First-principles data

GGA-PBE gives Al₃NiPt (P3m1) (+3% biaxial strain in the (0001) plane, other dimensions held) an electronic density of states near the Fermi level (within about 0.2 eV) of 0.229 states/eV per atom, an elastic strain energy of 25.46 meV/atom and an average in-plane normal stress (+ tensile, − compressive) of 8.444 GPa.

r2SCAN meta-GGA predicts that Au₃CuSn₄ (C2/m) (+1% biaxial strain in the (001) plane) has an electronic density of states near the Fermi level (within about 0.2 eV) of 0.319 states/eV per atom, an elastic strain energy of 1.417 meV/atom and an average in-plane normal stress (+ tensile, − compressive) of 1.129 GPa.

r2SCAN meta-GGA predicts that CdGeLi₂ (P6̄m2) has an electronic density of states near the Fermi level (within about 0.2 eV) of 0.459 states/eV per atom and an average electron speed at the Fermi level of 8.203 10⁵ m/s.

GGA-PBEsol predicts that CGePb₂ (P4̄m2) has an electronic density of states near the Fermi level (within about 0.2 eV) of 0.323 states/eV per atom, an average electron speed at the Fermi level of 4.475 10⁵ m/s, a shear modulus (VRH average) of 13.05 GPa, a polycrystalline Young's modulus (Hill) of 36.36 GPa, an elastic modulus C11 of 70.09 GPa and an elastic modulus C12 of 54.44 GPa.

GGA-PBE predicts that Sn2Pb3Ge5 (I-4m2) has an electronic density of states near the Fermi level (within about 0.2 eV) of 0.134 states/eV per atom.

r2SCAN meta-GGA gives AgIn (P4/mmm) an electronic density of states near the Fermi level (within about 0.2 eV) of 0.316 states/eV per atom and an average electron speed at the Fermi level of 12.44 10⁵ m/s.

r2SCAN meta-GGA predicts that B2 AlRu (Pm3̄m) (+1.2% biaxial strain in the (001) plane) has an electronic density of states near the Fermi level (within about 0.2 eV) of 0.766 states/eV per atom, an average electron speed at the Fermi level of 5.728 10⁵ m/s, an elastic strain energy of 4.147 meV/atom and an average in-plane normal stress (+ tensile, − compressive) of 4.192 GPa.

WC predicts that HfN₃TiV (P3m1) (remark: doubtful) has an electronic density of states near the Fermi level (within about 0.2 eV) of 0.485 states/eV per atom.

vdW-DF2 gives Ag₃Pt (Pm3̄m) an electronic density of states near the Fermi level (within about 0.2 eV) of 0.277 states/eV per atom, an average electron speed at the Fermi level of 10.11 10⁵ m/s, a shear modulus (VRH average) of 23.91 GPa, a polycrystalline Young's modulus (Hill) of 65.66 GPa, an elastic modulus C11 of 102.7 GPa and an elastic modulus C12 of 78.05 GPa.

TPSS gives MoN₂Ti (P3̄m1) (remark: doubtful: the k-mesh, or the interpolation on it, may be too coarse) an electronic density of states near the Fermi level (within about 0.2 eV) of 0.275 states/eV per atom.

optB88-vdW predicts that Cd₂PtZn (P4/mmm) (+2% uniaxial strain along [001], other dimensions held) has an electronic density of states near the Fermi level (within about 0.2 eV) of 0.376 states/eV per atom, an average electron speed at the Fermi level of 9.351 10⁵ m/s and a stress along the uniaxial loading direction (positive for tension) of 2.724 GPa.

r2SCAN+D3(BJ) predicts that Sn2GeSi (Pmm2) (+3% biaxial strain in the (001) plane) (remark: doubtful) has an electronic density of states near the Fermi level (within about 0.2 eV) of 0.044 states/eV per atom.

GGA-PBEsol gives Heusler Fe₂SnTi an electronic density of states near the Fermi level (within about 0.2 eV) of 0.267 states/eV per atom and an average electron speed at the Fermi level of 1.546 10⁵ m/s.

LAK predicts that IrO₄Ti (Cmmm) (+1.8% shear strain between [010] and [100]) has an electronic density of states near the Fermi level (within about 0.2 eV) of 0.386 states/eV per atom.

GGA-PBE gives Cs2AuInBr6 (Fm-3m) (at 1.5 GPa) an electronic density of states near the Fermi level (within about 0.2 eV) of 0.161 states/eV per atom.

GGA-PBEsol gives MoNbP₃Ta (P6̄) an electronic density of states near the Fermi level (within about 0.2 eV) of 0.421 states/eV per atom, a ħω_p (directional average) of 3.884 eV, a free-carrier plasma energy in the ab plane of 3.753 eV, an unscreened plasma frequency along c of 4.133 eV, a product of resistivity and electron mean free path, averaged over directions of 15.09 10⁻¹⁶ Ω m² and a product of resistivity and electron mean free path in the ab plane of 15.23 10⁻¹⁶ Ω m².